First-principles data

AuCuSb2 (P-3m1) by PBE+SOC -> mean density of states in a window of roughly ±0.2 eV centred on EF 0.426 states/eV per atom, mean Fermi speed 7.394 10⁵ m/s
C54 titanium disilicide, (001) slab, film 12.7 angstroms in thickness by revPBE -> mean density of states in a window of roughly ±0.2 eV centred on EF 0.556 states/eV per atom
trigonal Si2CGe (P3m1), (11-20) slab, film 5.2 angstroms in thickness by DFT (PBE) -> mean density of states in a window of roughly ±0.2 eV centred on EF 0.469 states/eV per atom
HfTiS2Se2 (Pm), sheet, 2 layers by WC (remark: doubtful) -> mean density of states in a window of roughly ±0.2 eV centred on EF 0.103 states/eV per atom
tetragonal lanthanum dicarbide (I4/mmm), (001) slab, film 13.1 angstroms in thickness by r2SCAN meta-GGA -> mean density of states in a window of roughly ±0.2 eV centred on EF 0.332 states/eV per atom
dhcp copper by MS2 -> mean density of states in a window of roughly ±0.2 eV centred on EF 0.317 states/eV per atom, mean Fermi speed 9.680 10⁵ m/s
KNaAu2 (P4/mmm), (110) surface, 8.0 Å film by RPBE -> mean density of states in a window of roughly ±0.2 eV centred on EF 0.135 states/eV per atom
tetragonal CuPt (P4/mmm), (110) slab, film 9.8 angstroms in thickness by DFT (PBE) (remark: doubtful) -> mean density of states in a window of roughly ±0.2 eV centred on EF 0.926 states/eV per atom